Computed values

At the HSE06 with spin-orbit coupling where it matters, at 300 K level, In3GaN4 (Cm) shows a density-of-states mass of the electrons in HSE06 of 0.10 mₑ.
At the G0W0@r2SCAN (with r2SCAN's spin-orbit coupling added) level, YSc3O6 (P21/m) shows a calculated least direct gap by G0W0 with spin-orbit coupling of 4.91 eV and a calculated excess of the least direct gap over the band gap by G0W0 with spin-orbit coupling of 0.00 eV.